With ωB97M-V/SMD//B3LYP-D4, we obtain for the second intermediate in the aqueous cleavage of the Ti-O bond of Ti(OH)3-OSi(OH)3 (a cluster model of a silicate of Ti) by H3PO4 (3 further explicit waters, etchant at 1 mol/L, a path on which the metal first binds the new group; at this point: with the bond whole and a new group other than water on the metal) a Ti-O Wiberg bond order (bond to the leaving group) of 0.23, an intrinsic atomic orbital charge on the central Ti of 1.54 e and an intrinsic atomic orbital charge on the leaving O of -0.88 e. With ωB97M-V/SMD//B3LYP-D4, we obtain for the TiO2 model cluster Ti(OH)3-OTi(OH)3 at the third transition state of its titanium–oxygen bond cleavage by NH3 in aqueous medium (3 further explicit waters, etchant at 1 mol/L, a path on which the metal first binds the new group; at this point: Ti-O breaks) a Ti-O Wiberg bond order (bond to the leaving group) of 0.06, an intrinsic atomic orbital charge on the central Ti of 1.48 e and an intrinsic atomic orbital charge on the leaving O of -0.79 e.